{"formula": "hydroxylated (001) surface of anatase TiO2 with 4.7 terminal OH groups per nm²", "case": "Ti atom (in Cl3Ti; bonded to 3 Cl, and to 2 O of the surface) of the adsorbed product of the step O-H* + TiCl4 → O-TiCl3* + HCl, θ = 0.78 nm⁻²", "xc": "PBEsol ΔSCF on r2SCAN+rVV10 geometries", "remark": "its lab check passed, but had no case like this; the real surface's full reconstruction is left out; its calibration, in a metal, may not carry over; the product may have lower forms; less sure, as electrons probably drifted into a level that the hole pulls down; less sure for a transition metal in a compound", "Ti 2p3/2 core-electron binding energy (CEBE) from the adsorbate-free substrate's vacuum level on a scale anchored to one measured line [eV]": 462.93}
{"formula": "bare (100) face of TiN", "case": "surface Ti atom (bonded to 5 N, and to F of the adsorbate; 0.2 Å above the adsorbate-free surface's top heavy atom; one of 3 alike) beside reacted ClF3 (split into Cl (on Ti) and 3 × F (on Ti)), θ = 0.86 nm⁻²", "xc": "PBEsol ΔSCF on r2SCAN+rVV10 geometries", "remark": "its lab check passed, but had no case like this; its calibration, in a metal, may not carry over; other products may be lower", "Ti 2p3/2 XPS peak position on a Fermi-referenced binding-energy scale calibrated with one measured line [eV]": 455.63}
{"formula": "clean (001) face of TiSi2 in the C54 structure", "case": "surface Ti atom (bonded to 7 Si, and to Cl and 2 Si of the adsorbate; 0.1 Å above the adsorbate-free surface's top heavy atom) beside reacted Si2Cl6 (split into Cl2Si2 (on Si and Ti), 3 × Cl (on Ti) and Cl (on Si and Ti)), θ = 0.64 nm⁻²", "xc": "RPBE ΔSCF on r2SCAN+rVV10 geometries", "remark": "its lab check passed, but had no case like this; the thin slab distorts; the surface is metastable, as it has a lower form; its calibration, in a metal, may not carry over; other products may be lower", "Ti 2p3/2 XPS peak position on a Fermi-referenced binding-energy scale calibrated with one measured line [eV]": 454.00}
{"formula": "TiN(111)–orthorhombic Hf0.5Zr0.5O2–TiN(111) sandwich structure with its oxygen content raised by 5.6 atoms/nm²", "case": "Ti atom (bonded to 3 N at 1.99 to 2.09 Å, 2 O at 2.15 Å and 1 F at 2.42 Å; bonded to the added F; in the electrode's outer plane that the polarization points away from) at F on O's site (1.3 Å outside the electrode's outer plane that the polarization points away from) in a stack", "xc": "r2SCAN ΔSCF", "remark": "atoms' shifts narrowly missed their lab check; one small model of the interface; the oxide has a head-to-head domain wall", "Fermi-level-referenced Ti 2p3/2 binding energy (calibrated with one measured line) [eV]": 454.85, "Ti 2p XPS chemical shift from the mean line of the electrode interior in the defect-free stack [eV]": -0.30}
{"formula": "sandwich of non-crystalline HfO2 between TiN(001) slabs (oxygen content raised by 5.2 atoms per nm²)", "case": "Ti atom (bonded to 5 N at 1.93 to 2.12 Å; 2.4 Å from the defect's centre; 0.3 Å into the electrode from the electrode's outer plane) at an O vacancy (2.1 Å into the amorphous HfO2 from the electrode's outer plane) in a stack", "xc": "r2SCAN ΔSCF", "remark": "atoms' shifts narrowly missed their lab check; one small model of the interface; the stack has a lower, rebuilt form", "Fermi-level-referenced Ti 2p3/2 binding energy (calibrated with one measured line) [eV]": 455.36, "Ti 2p XPS chemical shift from the mean line of the electrode interior in the defect-free stack [eV]": 0.30}
{"formula": "amorphous layers of HfO2 and SiO2 between TiN(001) contacts with 1.7 × 10¹⁴ cm⁻² of additional oxygen", "case": "Ti atom (bonded to 5 N at 2.02 to 2.16 Å and 1 F at 2.23 Å; bonded to the added F; in the electrode's outer plane against the amorphous SiO2) at F on O's site (2.1 Å into the amorphous SiO2 from the electrode's outer plane) in a stack", "xc": "r2SCAN ΔSCF", "remark": "atoms' shifts narrowly missed their lab check; one small model of the interface", "Fermi-level-referenced Ti 2p3/2 binding energy (calibrated with one measured line) [eV]": 455.40, "Ti 2p XPS chemical shift from the mean line of the electrode interior in the defect-free stack [eV]": 0.28}
{"formula": "Mo(110), with half a layer of O in threefold hollows (2×1)", "case": "Ti atom (in Cl3Ti; bonded to 3 Cl, and to 2 O of the surface) of the adsorbed product of the step TiCl4 → TiCl3* + Cl*, coverage 0.89 per nm²", "xc": "r2SCAN ΔSCF on r2SCAN+rVV10 geometries", "remark": "its lab check passed, but had no case like this; its calibration, in a metal, may not carry over; the product may have lower forms; less sure for a transition metal in a compound", "Ti 2p3/2 XPS peak position on a Fermi-referenced binding-energy scale calibrated with one measured line [eV]": 455.67}
{"formula": "clean (0001) surface of titanium", "case": "surface Ti atom (bonded to 12 Ti; 2.2 Å below the surface's top heavy atom; one of 16 alike)", "xc": "r2SCAN ΔSCF on r2SCAN+rVV10 geometries", "remark": "its lab check passed, but had no case like this", "Ti 2p3/2 XPS peak position on a Fermi-referenced binding-energy scale calibrated with one measured line [eV]": 453.67, "E_B(Ti 2p3/2) − E_B(substrate Ti 2p3/2) [eV]": -0.05, "initial-state Ti 2p3/2 chemical shift referenced to the substrate signal [eV]": -0.04, "final-state contribution to the Ti 2p3/2 core-level shift relative to the substrate peak [eV]": -0.01}